When ScRu4B4 (I41/acd) is calculated with r²SCAN, the abs. cross section per particle volume (small sphere in water, 400–700 nm) is 11 μm²/μm³ and the abs. cross section per particle volume (small sphere in water, 700–1350 nm) is 3.3 μm²/μm³.
When Y2Pd3 (Cmce) is calculated with r²SCAN, the 4d orbital population per Y atom (occupied states) is 1.9, the DOS-weighted average of E − EF over occupied Y 4d states is -2.47 eV, the 4d orbital population per Pd atom (occupied states) is 9.3 and the DOS-weighted average of E − EF over occupied Pd 4d states is -3.29 eV.
When the strontium palladium arsenide Sr2Pd3As3 (Immm, orthorhombic) is calculated with r²SCAN, the elastic constant C11 is 147 GPa, the elastic constant C12 is 43.3 GPa, the elastic constant C13 is 78.1 GPa, the elastic constant C22 is 119 GPa, the elastic constant C23 is 56.2 GPa and the elastic constant C33 is 148 GPa.
When the sodium silver rhodium fluoride NaAgRhF6 (P42nm, tetragonal) is calculated with r²SCAN, the ΔEf is -1.96 eV/atom.